Calculated properties

When UGeO4 (I41/a) is calculated with r²SCAN+U shifted to the HSE06 gap, the real part of the refractive index at 589 nm with the electric field perpendicular to c is 2.06 and the c-axis refractive index at 589 nm is 2.11.
When MnBrCl$_2$ (C2/m) is calculated with r²SCAN+U+rVV10 shifted to the HSE06 gap, the index of refraction at 589 nm along a principal axis tilted 40° from a is 2.01, the refractive index at 589 nm at 47° to the c axis is 2.75 and the RI at 589 nm (along b) is 3.08.
When CdBeTe$_2$ (Pmc2$_1$) is calculated with r²SCAN+rVV10, the formation energy is -0.45 eV/atom.
We ran DFT-r2SCAN on Ca$_2$AgWO$_6$ (P1) and found that its effective electron mass along a direction 17° from [010] is 1.7 m_0, its effective mass of electrons at an angle of 19° to the crystallographic a axis is 5.0 m_0 and its electron effective mass along a direction 7° from the reciprocal axis c* is 40 m_0.
When Rb$_2$K$_3$AuP$_2$ (P6$_3$/mmc) is calculated with r²SCAN+rVV10, the formation energy is -0.48 eV/atom.
We ran DFT-r2SCAN on SrMg3Ga (P21/m) and found that its ħω_p is 3.45 eV, its root-mean-square Fermi velocity is 5.09 ×10⁵ m/s, its ρ·λ is 22.9 ×10⁻¹⁶ Ω m², its lowest free-carrier plasma energy is 2.85 eV, its maximum plasma frequency is 4.14 eV and its product of resistivity and electron mean free path along the most favourable axis is 17.6 ×10⁻¹⁶ Ω m².
When CaAgZn$_3$ (I4mm) is calculated with DFT-r2SCAN, the electric field gradient V$_{zz}$ at Ca is 1.35 ×10²¹ V/m², the electric field gradient asymmetry η at the calcium nucleus is 0.00, the modulus of the calcium nuclear quadrupole coupling e²Qq/h is 1.33 MHz, the highest pure quadrupole resonance frequency of calcium is 0.285 MHz, the electric field gradient V$_{zz}$ at Ag is -4.05 ×10²¹ V/m² and the electric field gradient asymmetry η at the silver nucleus is 0.00.
When Hg$_2$TeS (R3m) is calculated with r²SCAN+rVV10, the density of states at the Fermi level with spin-orbit coupling is 0.04 per eV per atom.
When TmCr$_2$Si$_2$ (I4/mmm) is calculated with DFT-r2SCAN, the ε′(633 nm) is 9.5 and the ε″(633 nm) is 28.
We ran DFT-r2SCAN on Zr$_5$Zn$_4$Si$_4$ (I4/m) and found that its bulk modulus K is 128 GPa.
When Pb$_2$YUO$_8$ (Cmmm) is calculated with DFT-r2SCAN, the formation energy is -2.34 eV/atom.
We ran r²SCAN+rVV10 on Pu$_2$SnCl$_8$ (C2/m) and found that its electron effective mass for density of states calculations is 29 m_0, its effective density of states at the conduction band edge at 300 K is 4e+21 cm^-3, its gap to the next-higher conduction band in the same spin channel is 0.00 eV, its DOS effective mass m*$_{DOS}$ (holes) is 25 m_0, its valence-band effective DOS at 300 K is 3.2e+21 cm^-3 and its energy separation to the next valence band of the same spin is 0.00 eV.
We ran r²SCAN+rVV10 on Fr$_3$K(TeO$_3$)$_2$ (P$\bar{3}$m1) and found that its electric field gradient V$_{zz}$ at K is -0.76 ×10²¹ V/m², its electric field gradient asymmetry η at the potassium nucleus is 0.00, its modulus of the potassium nuclear quadrupole coupling e²Qq/h is 1.11 MHz, its highest pure quadrupole resonance frequency of potassium is 0.553 MHz, its electric field gradient V$_{zz}$ at Te is -36.9 ×10²¹ V/m² and its electric field gradient asymmetry η at the tellurium nucleus is 0.00.
When Li$_2$Mn$_3$SbO$_8$ (P$\bar{1}$) is calculated with r²SCAN+U, the depth of the other spin channel's band edge below the valence band maximum is 0.27 eV and the conduction band edge splitting ΔE$_c$ between spin channels is 0.03 eV.
We ran DFT-r2SCAN on SrRu$_4$As$_{12}$ skutterudite and found that its imaginary part of the dielectric constant due to interband transitions at 3 eV is 22 and its imaginary part of the dielectric constant due to interband transitions at 5 eV is 13.
When CdInAsS (R3m) is calculated with r²SCAN+rVV10, the average QTAIM atomic volume of Cd is 22.0 Å³, the average QTAIM atomic volume of In is 22.0 Å³, the average QTAIM atomic volume of As is 32.4 Å³ and the average QTAIM atomic volume of S is 30.3 Å³.
We ran DFT-r2SCAN on CaSbO$_2$I (P2$_1$/m) and found that its modulus of the antimony nuclear quadrupole coupling e²Qq/h is 427 MHz, its highest pure quadrupole resonance frequency of antimony is 121 MHz, its electric field gradient V$_{zz}$ at I is 12.6 ×10²¹ V/m², its electric field gradient asymmetry η at the iodine nucleus is 0.08, its modulus of the iodine nuclear quadrupole coupling e²Qq/h is 210 MHz and its highest pure quadrupole resonance frequency of iodine is 62.9 MHz.
We ran r²SCAN+rVV10 shifted to the HSE06 gap on Bi$_2$AlS$_4$Br (C2/m) and found that its n$_∞$ is 2.89, its optical permittivity ε$_{opt}$ is 8.34, its refractive index at 589 nm is 3.17, its Δn (long-wavelength limit) is 0.221, its optical birefringence at 589 nm is 0.266 and its energy at which direct absorption first reaches 1 per micrometre is 2.75 eV.
We ran r²SCAN+rVV10 on InSb2Se (Cm) and found that its absorptive part ε$_2$ of the interband dielectric function averaged from 800 to 2500 nm is 25.
When PbZnCoF6 (P-31c) is calculated with r²SCAN+U, the volume is 14.5 Å^3/atom.
When KEuPS$_4$ (P2$_1$/m) is calculated with DFT-HSE06, the calculated band gap is 2.14 eV.
We ran DFT-r2SCAN on Ti$_5$MnIr$_6$ (Immm) and found that its Ti 3d orbital occupancy per atom is 2.8, its mean energy of the filled titanium 3d states measured from the Fermi level is -3.09 eV, its Mn 3d orbital occupancy per atom is 5.5, its mean energy of the filled manganese 3d states measured from the Fermi level is -3.14 eV, its Ir 5d orbital occupancy per atom is 8.0 and its mean energy of the filled iridium 5d states measured from the Fermi level is -3.67 eV.
When Co$_5$Ga$_3$ (Cmmm) is calculated with DFT-r2SCAN, the unscreened Drude plasma frequency ħω_p is 4.84 eV, the minimum Drude plasma frequency over polarization directions is 4.54 eV, the position of the lowest plasmon resonance is 18.26 eV, the localized surface plasmon resonance quality factor −ε$_1$/ε$_2$ at 633 nm is 0.35, the α$_s$ (opaque sample) is 40 % and the luminous transmittance of a 10 nm thick film is 32 %.
We ran DFT-r2SCAN on SrN$_2$ (P4$_2$/mnm) and found that its volume is 16.7 Å^3/atom.